{"formula": "VNb4N5", "sg": "P-6m2, no. 187", "case": "C_N (site 2 of 3), 1/20 substitution", "xc": "r2SCAN", "N(E) within ~0.4 eV of E_F [states/eV per atom]": 0.220}
{"formula": "Mo3V3Sb2", "sg": "R32, no. 155", "case": "Fe_Mo, 1/12 substitution", "xc": "PBEsol", "N(E) within ~0.4 eV of E_F [states/eV per atom]": 0.672, "spin polarization around the Fermi energy [%]": 2.30, "largest atomic spin magnetic moment [Bohr magnetons]": 1.624}
{"formula": "TiNb2Mo3", "sg": "P4/mmm", "case": "Hf substituting for Nb, 1 in 8", "xc": "optB88-vdW", "N(E) within ~0.4 eV of E_F [states/eV per atom]": 1.108}
{"formula": "VTa6C7", "sg": "R-3m, no. 166", "case": "W_Ta (site 1 of 3), 16.7% W substitution", "xc": "PBEsol", "N(E) within ~0.4 eV of E_F [states/eV per atom]": 0.371}